Calculated properties

A Ti vacancy (in the electrode's outer plane; nearest its centre are Ti at 1.8 Å, O at 2.0 Å and N at 2.1 Å) in a stack of monoclinic HfO2(010) between TiN(001) electrodes with 3.7 more O per nm² was studied in PBEsol on r2SCAN geometries (remark: atoms' shifts narrowly missed their lab check; one small model of the interface; includes a wider rearrangement of the stack; atoms move off their sites), where its initial-state Ti 2p binding energy shift due to the defect, for a single atom 1.8 Å from the defect centre equals -0.32 eV, its initial-state O 1s binding energy shift due to the defect, for a single atom 2.0 Å from the defect centre equals 0.35 eV, its initial-state N 1s binding energy shift due to the defect, for a single atom 2.1 Å from the defect centre equals -0.43 eV, its defect-induced N 1s core-level binding energy shift (initial-state approximation, mean of 2 atoms at 2.2 Å from the defect centre) equals -0.69 eV, its defect-induced N 1s core-level binding energy shift (initial-state approximation, single atom at 2.3 Å from the defect centre, lower-valued of 2 groups there) equals -0.49 eV and its initial-state ΔBE(N 1s) due to the defect (single atom, higher ΔBE of 2 site types 2.3 Å from defect center) equals -0.37 eV.